* Pt6InGa (P4/mmm): DFT-r2SCAN number of electrons in occupied 4s states per Ga atom 1.3, centroid of the occupied Ga 4s PDOS (EF = 0) -6.71 eV, number of electrons in occupied 4p states per Ga atom 2.1, centroid of the occupied Ga 4p PDOS (EF = 0) -4.94 eV
* Hf2NiSn (P21/m): DFT-r2SCAN number of electrons in occupied 5d states per Hf atom 3.0, centroid of the occupied Hf 5d PDOS (EF = 0) -2.08 eV, number of electrons in occupied 3d states per Ni atom 8.7, centroid of the occupied Ni 3d PDOS (EF = 0) -2.52 eV, number of electrons in occupied 5s states per Sn atom 1.3, centroid of the occupied Sn 5s PDOS (EF = 0) -8.06 eV
* ScHfZnAl (F-43m): DFT-r2SCAN number of electrons in occupied 3p states per Al atom 2.7, centroid of the occupied Al 3p PDOS (EF = 0) -2.65 eV
* MoFr2I6 (Fm-3m): r2SCAN+U+rVV10 number of electrons in occupied 4d states per Mo atom 4.8, centroid of the occupied Mo 4d PDOS (EF = 0) -2.31 eV, number of electrons in occupied 5p states per I atom 5.4, centroid of the occupied I 5p PDOS (EF = 0) -1.27 eV
* C10H10Cl2N2 (P-1): r2SCAN+rVV10 number of electrons in occupied 3p states per Cl atom 5.1, centre of gravity of the occupied Cl 3p states with respect to the top of the valence band -3.26 eV
* Ca4TeSe3 (P2/c): r2SCAN+rVV10 number of electrons in occupied 5s states per Te atom 1.8, centre of gravity of the occupied Te 5s states with respect to the top of the valence band -9.90 eV, number of electrons in occupied 5p states per Te atom 5.4, centre of gravity of the occupied Te 5p states with respect to the top of the valence band -1.39 eV, number of electrons in occupied 4p states per Se atom 5.4, centre of gravity of the occupied Se 4p states with respect to the top of the valence band -1.83 eV
* AlPd2Ba (P6_3/mmc): DFT-r2SCAN number of electrons in occupied 5p states per Ba atom 6.0, centroid of the occupied Ba 5p PDOS (EF = 0) -13.83 eV, number of electrons in occupied 4d states per Pd atom 9.5, centroid of the occupied Pd 4d PDOS (EF = 0) -3.13 eV, number of electrons in occupied 3p states per Al atom 2.3, centroid of the occupied Al 3p PDOS (EF = 0) -2.73 eV
* Ca3K2Br8 (C2/m): r2SCAN+rVV10 number of electrons in occupied 3p states per K atom 6.0, centre of gravity of the occupied K 3p states with respect to the top of the valence band -11.61 eV, number of electrons in occupied 4p states per Br atom 5.8, centre of gravity of the occupied Br 4p states with respect to the top of the valence band -0.97 eV
* Ga16Rh7Zr6 (Fm-3m): DFT-r2SCAN number of electrons in occupied 4d states per Zr atom 3.1, centroid of the occupied Zr 4d PDOS (EF = 0) -1.94 eV, number of electrons in occupied 4d states per Rh atom 8.4, centroid of the occupied Rh 4d PDOS (EF = 0) -2.80 eV, number of electrons in occupied 4s states per Ga atom 1.0, centroid of the occupied Ga 4s PDOS (EF = 0) -7.13 eV
* GaSc4C2S (P-6m2): DFT-r2SCAN number of electrons in occupied 3d states per Sc atom 1.7, centroid of the occupied Sc 3d PDOS (EF = 0) -2.24 eV, number of electrons in occupied 4s states per Ga atom 1.4, centroid of the occupied Ga 4s PDOS (EF = 0) -5.24 eV, number of electrons in occupied 4p states per Ga atom 2.2, centroid of the occupied Ga 4p PDOS (EF = 0) -1.30 eV
* Fe4Er3Ge4 (Immm): DFT-r2SCAN number of electrons in occupied 5d states per Er atom 2.3, centroid of the occupied Er 5d PDOS (EF = 0) -2.80 eV, number of electrons in occupied 3d states per Fe atom 6.7, centroid of the occupied Fe 3d PDOS (EF = 0) -2.64 eV, number of electrons in occupied 4s states per Ge atom 1.4, centroid of the occupied Ge 4s PDOS (EF = 0) -9.20 eV
* CuAuZn4 (C2/m): DFT-r2SCAN number of electrons in occupied 3d states per Cu atom 9.8, centroid of the occupied Cu 3d PDOS (EF = 0) -3.14 eV, number of electrons in occupied 5d states per Au atom 9.8, centroid of the occupied Au 5d PDOS (EF = 0) -5.12 eV, number of electrons in occupied 3d states per Zn atom 10, centroid of the occupied Zn 3d PDOS (EF = 0) -7.58 eV
* TaNb2Al2 (P4/mbm): DFT-r2SCAN number of electrons in occupied 5d states per Ta atom 3.8, centroid of the occupied Ta 5d PDOS (EF = 0) -1.69 eV, number of electrons in occupied 4d states per Nb atom 4.4, centroid of the occupied Nb 4d PDOS (EF = 0) -1.85 eV, number of electrons in occupied 3p states per Al atom 2.2, centroid of the occupied Al 3p PDOS (EF = 0) -2.65 eV
* InZn8Au2 (C2/m): DFT-r2SCAN number of electrons in occupied 5d states per Au atom 9.8, centroid of the occupied Au 5d PDOS (EF = 0) -5.41 eV, number of electrons in occupied 3d states per Zn atom 10, centroid of the occupied Zn 3d PDOS (EF = 0) -7.83 eV, number of electrons in occupied 5s states per In atom 1.6, centroid of the occupied In 5s PDOS (EF = 0) -5.71 eV
* Ga3CuTi5 (P6_3/mcm): DFT-r2SCAN number of electrons in occupied 4p states per Ga atom 2.6, centroid of the occupied Ga 4p PDOS (EF = 0) -2.34 eV
* AlFe2CrC (P4/mmm): DFT-r2SCAN number of electrons in occupied 3d states per Cr atom 5.3, centroid of the occupied Cr 3d PDOS (EF = 0) -2.24 eV, number of electrons in occupied 3d states per Fe atom 6.6, centroid of the occupied Fe 3d PDOS (EF = 0) -2.87 eV, number of electrons in occupied 3p states per Al atom 2.4, centroid of the occupied Al 3p PDOS (EF = 0) -3.59 eV